* gaseous SI2, name: sulfur diiodide: r2SCAN-D4//ωB97X-D3(BJ) IP_ad 8.42 eV
* ZrN (space group Fm-3m), substitutional Si impurity at the N site: DFT-r2SCAN net Bader charge of silicon -1.73 e, μ(Si) 0.0 μB, defect relaxation volume 14.1 Å³, d_min(Si-Zr) 2.43 Å
* amorphous SiO2 with 4.1 F per nm², N atom (bonded to H and 2 C; donating an H bond to F) of intact adsorbed imidazole, coverage 0.69 per nm²: HSE06 ΔSCF on r2SCAN+rVV10 geometries (remark: not checked against measurements; one small patch, and a learned potential made the glass; the surface is metastable, as it has a lower form) core-level N 1s binding-energy shift (relative to N bonded to H and 2 C in gaseous imidazole) 1.12 eV
* OH-terminated amorphous HfO2 (6.7 OH nm⁻²), reaction [C2H5O]* + HfI4 → I* + [C2H5O]HfI3 at a full inhibitor layer of ethanol (bound by EtOH + OH* → C2H5O* + H2O; 5.9 per nm²), 10 Pa gas pressure, 1.19 nm² cell: transition-state theory on ωB97M-V//r2SCAN+rVV10 (remark: not checked against measurements; from a constrained structure, not a true saddle; one patch of a glass that a learned potential made; the products lie above the transition state; with estimated vibrations) log10[k(250 °C)/s⁻¹] for the adsorbed precursor state reacting 12.7, lg of the reactive collision probability at the surface at 250 °C -0.1
* surface-bound Mo(NH2)I3 on (001)-oriented, Mo/N-terminated beta-phase Mo2N: rev-vdW-DF2 (remark: the program warned about an electronic state; close to its periodic image, so may depend on the cell's size; some starts fell apart, so it may be short-lived) nearest-neighbour Mo_ads–N_surf distance 2.13 Å, shortest bond from adsorbate Mo to surface Mo 2.26 Å, nearest-neighbour I_ads–Mo_surf distance 2.85 Å, nearest-neighbour N_ads–Mo_surf distance 2.15 Å, longest Mo–I bond in the adsorbed species 3.08 Å, Mo–N bond distance in the adsorbate 2.17 Å
* bare C54-TiSi2(001), HfCl4 adsorbed on a full inhibitor layer of pyridine (bound by pyridine → C5H4N* + H*; 3.8 per nm²), 1.57 nm² cell, gas at 10 Pa: transition-state theory on r2SCAN+rVV10 (remark: not checked against measurements; the slab has a lower form; with estimated vibrations) log10 of the fractional coverage of physisorbed or chemisorbed intact molecules in equilibrium with the gas at 250 °C, not counting reactions -8.5
* amorphous Ga-Zn mixed oxide with a molar Ga-to-Zn ratio of 5:1, O atom (bonded to 3 Ga; 2.56 Å from the defect) at interstitial H (charge -1; as H on metal; nearest metals Ga at 1.7 Å, Ga at 2.0 Å, Ga at 2.2 Å, Ga at 2.7 Å and Ga at 2.9 Å): DFT-r2SCAN (remark: such values missed their lab check; a learned potential made the glass; usually not the lowest form at this charge) ¹⁷O quadrupolar coupling constant C_Q 6.36 MHz, quadrupole asymmetry parameter η 0.34
* H-terminated Si0.5Ge0.5(100)-(2×1) (one H per dimer atom) after adsorption of 3.3 O atoms/nm², simulation cell with a 1.23 nm² cross-section parallel to the surface: r2SCAN+rVV10 (remark: a rebuilt layer, which a real surface needn't reach; one random arrangement of the alloy; this method missed its lab check on level shifts) E_VBM − E_vac of the slab -5.10 eV, E_CBM − E_vac of the slab -3.52 eV
* CHCCCCH* on Mo(110): r2SCAN+rVV10//rev-vdW-DF2 (remark: the same calculation in rev-vdW-DF2 missed its lab check) formation energy w.r.t. CH4(g) + H2(g) 4.94 eV
* single gas-phase pair of neutral B and S atoms, head-on impact, CM-frame energies, lowest electronic state obtained: scalar-relativistic Hartree-Fock (remark: not checked against measurements) distance of closest approach r_0 at E = 1000 eV 0.2838 Å, distance of closest approach r_0 at E = 3000 eV 0.1563 Å
* the gas-phase reaction MgCp2 + H2O → MgCp(OH) + CpH: ωB97M-V//PBE0-D3(BJ) (remark: not checked against measurements) enthalpy of reaction at 298 K 38.5 kJ mol⁻¹, ΔG (298 K, 1 bar) 22 kJ mol⁻¹, ΔG (500 K, 1 bar) 11 kJ mol⁻¹, ΔG (700 K, 1 bar) 0.0 kJ mol⁻¹
* ceria (CeO2) (space group Fm-3m), Zn at an interstitial site: DFT-r2SCAN distance between Zn and its nearest neighbor O in the +1 charge state 2.12 Å
* amorphous In-Ga-Zn oxide (In:Ga:Zn = 2:1:1), O atom (bonded to 1 In, 1 Ga and 1 Zn; 2.59 Å from the defect) at interstitial H (charge -1; as H on metal; nearest metals In at 1.7 Å, In at 2.1 Å, Zn at 2.5 Å, In at 3.2 Å and In at 3.4 Å): LAK on r2SCAN geometries (remark: such values missed their lab check; a learned potential made the glass; usually not the lowest form at this charge; includes a lasting rearrangement of the glass) ¹⁷O quadrupolar coupling constant C_Q 3.15 MHz
* RuOF3* on Ru(0001): detailed balance with unit sticking on r2SCAN+rVV10//rev-vdW-DF2 (remark: the same calculation in rev-vdW-DF2 missed its lab check on binding energies) log10 k_des (s⁻¹) at 200 °C -35.0, log10 k_des (s⁻¹) at 300 °C -25.6, log10 k_des (s⁻¹) at 400 °C -19.1
* free-standing wurtzite (P6_3mc) ZnO(10-10) slab with 6 cation layers, uncapped, biaxial strain: -2%: one-shot HSE06 on r2SCAN+rVV10 orbitals and geometries (remark: this method missed its lab check; the k-mesh can miss a band edge) ionisation energy from the bulk band edge (mean of both faces) 7.33 eV
* clean Pt(111), tetrakis(dimethylamido)hafnium adsorbed on a full inhibitor layer of trimethoxy(propyl)silane (bound by Si(nPr)(OMe)3 → SiC6H15O3* + ½ H2; 1.8 per nm²), cell footprint 1.67 nm²: r2SCAN+rVV10 shortest hafnium–oxygen distance, from the molecule to an inhibitor 2.37 Å, closest H···Pt contact, H of the molecule to Pt of the surface 1.71 Å, height of the precursor Hf atom above the topmost heavy atom of the undisturbed layer 0.1 Å, total Bader charge of the adsorbed molecule 0.50 e
* Ruddlesden-Popper Sr2TiO4 supercell (4 f.u.) containing 2 La on the Sr sublattice and 2 Sc on the Ti sublattice, lowest arrangement found, stress-free, space group Pc, the ideal Ruddlesden-Popper cell's axes a ≤ b: r2SCAN+rVV10 (remark: this method missed its lab check) soft-mode wavenumber along a 150 cm⁻¹, frequency of the b-polarised soft phonon 150 cm⁻¹, soft-mode frequency ω_s in the c direction 208 cm⁻¹, ratio of the soft-mode dielectric strength to the ionic permittivity along a 0.20, fraction of the b-axis ionic permittivity due to the soft mode 0.20, relative contribution of the soft mode to the lattice dielectric constant along c 0.28
* electron-induced fragmentation of a free SiH3(NSi2H6) molecule into SiH3 + NSi2H6⁺ + 2e⁻ with the ion in a rearranged structure: CCSD(T)//ωB97X-D3(BJ) (remark: not checked against measurements) thermochemical threshold at 0 K 10.45 eV
* BaRu3Sn6 (space group Cmcm), structure optimized with r2SCAN, axes chosen so that b > a > c: r2SCAN + spin-orbit coupling + Boltzmann transport with a constant mean free path (remark: not checked against measurements) transverse orbital magnetoresistance ratio averaged over three axes for field times mean free path of 100 T nm 2.5 %, transverse orbital magnetoresistance ratio averaged over three axes for field times mean free path of 1000 T nm 95 %, longitudinal Lorentz-force magnetoresistance Δρ/ρ_0 (three-axis mean, B × mean free path = 100 T nm) 0.86 %, longitudinal Lorentz-force magnetoresistance Δρ/ρ_0 (three-axis mean, B × mean free path = 1000 T nm) 16 %
* clean (110) surface of InP, surface In atom (bonded to 3 P, and to O of the adsorbate; 0.5 Å below the adsorbate-free surface's top heavy atom) beside intact adsorbed MeOH, areal coverage of 0.68 per square nanometer: r2SCAN ΔSCF on r2SCAN+rVV10 geometries (remark: its lab check passed, but had no case like this; its calibration, in a metal, may not carry over) In 3d5/2 core-electron binding energy (CEBE) from the adsorbate-free substrate's vacuum level on a scale anchored to one measured line 449.33 eV
* amorphous phase of In-Ga-Zn-O with 2:1:2 cation stoichiometry, random O atom, non-defective: r2SCAN with half a core hole (remark: such values missed their lab check; a learned potential made the glass) O K-edge XAS leading-edge position at a cross section of 0.25 Mb, averaged across 32 absorbing sites, with 1 eV broadening and energies calibrated to the measured ZnO peak 531.85 eV, lowest O K-edge XAS onset energy among 32 sites (at a cross section of 0.25 Mb, broadened by 1 eV, aligned to the experimental ZnO peak) 530.82 eV, O K-edge XAS leading-edge position at a cross section of 0.25 Mb, maximum over 32 absorbing sites, with 1 eV broadening and energies calibrated to the measured ZnO peak 533.02 eV, 1σ dispersion in the onset position of the oxygen K absorption edge over 32 sites 0.59 eV, average O K-edge XAS onset for the 4 atoms with 2 Ga and 1 Zn nearest neighbors (σ_abs = 0.25 Mb, 1 eV broadening, calibrated against the measured peak of ZnO) 532.65 eV, average O K-edge XAS onset for the 3 atoms with 1 Ga and 3 Zn nearest neighbors (σ_abs = 0.25 Mb, 1 eV broadening, calibrated against the measured peak of ZnO) 532.64 eV
* the 180° domain wall on (11-20) in wurtzite Al0.833Y0.167N, the armchair inversion boundary, one random arrangement of 240 sites: HSE06 on r2SCAN+rVV10 geometries (remark: not checked against measurements) γ_DW 233 mJ/m², average activation energy per unit wall area for moving a flat domain wall by one step 241 mJ/m²
* gas-phase reaction GaMe2F → GaMeF + Me: a collision-limit estimate on ωB97M-V//PBE0-D3(BJ) (remark: not checked against measurements) log₁₀ of the upper-bound high-pressure-limit rate coefficient in s⁻¹ at 200 °C -16.5, log₁₀ of the upper-bound high-pressure-limit rate coefficient in s⁻¹ at 300 °C -10.5, log₁₀ of the upper-bound high-pressure-limit rate coefficient in s⁻¹ at 400 °C -6.2
* (001) slab of ZrO2 in the polar orthorhombic Pca2_1 phase between the NiO2 faces of shorted LaNiO3(001) electrodes, 8 cation planes thick, cubic perovskite LaNiO3 strained to fit the film, abrupt single-domain model, polarization counted from cubic fluorite, at the interface that the polarization points away from: r2SCAN+rVV10 (remark: not checked against measurements; the electrode is strained by up to 5.7%; an electrode reconstructed) number of contacts per unit area between film O and electrode Ni atoms 7.5 per nm², minimum d(O–Ni) across the interface (film O, electrode Ni) 1.77 Å, mean separation of film O and electrode Ni atoms in contact across the interface 1.77 Å, number of contacts per unit area between film Zr and electrode O atoms 7.5 per nm², minimum d(Zr–O) across the interface (film Zr, electrode O) 2.33 Å, mean separation of film Zr and electrode O atoms in contact across the interface 2.33 Å